compound, symmetry, system, method, calculated band gap [eV], lab value
C28H32ZnO9, #5, -, HSE06+D3, 3.77, -
ordered AgSn0.5Si0.5Te2, #1, "+4.5% strain along [010], no Poisson relaxation", r2SCAN, 0.34, -
Nb2Pd3S8, #164, -, B1WC, 1.98, -
ZnHg4Se2Te3, I-4m2, -0.5% biaxial strain in the (001) plane, HSE06, 0.16, -
Co4RuNb, #216, -, r2SCAN, 0.00, -
ordered Mg0.25Zn0.75S0.625Se0.375, #156, -, optB88-vdW, 1.72, -
rock-salt calcia, -, -, GLLB-SC, 7.31, "band gap = 6.9 eV (direct, from optical data)"
Ga5Sb3N5As3, Pm, -, PBEsol, 0.00, -